First-principles data

r2SCAN+rVV10 run on amorphous La2O3, reaction La-O + H2O → La-OH + H-O of one molecule with one La-O bond, at one 2.45 Å bond picked for a low transition state, with the attacked La bonded to 6 O, and the leaving O to 4 La at angles of 91°, 102° and 152° to the bond, at the transition state (remark: a learned potential made the glass; other bonds change too; the attacked bond doesn't fully break) finished: Bader effective charge of the La being attacked = 2.12 e, partial charge (Bader) on the leaving O = -1.38 e, Bader charge of the oxygen from the molecule = -1.38 e, AIM charge on the hydrogen atom being transferred = 0.61 e
r2SCAN+rVV10 run on La2Hf2O7 (amorphous), reaction La-O + NH3 → La-NH2 + H-O of one molecule with one La-O bond, at one 2.43 Å bond picked for a low transition state, with the attacked La bonded to 5 O, and the leaving O to 1 Hf and 2 La at angles of 118° and 129° to the bond, before the molecule comes (remark: a learned potential made the glass) finished: Bader effective charge of the La being attacked = 2.14 e, partial charge (Bader) on the leaving O = -1.34 e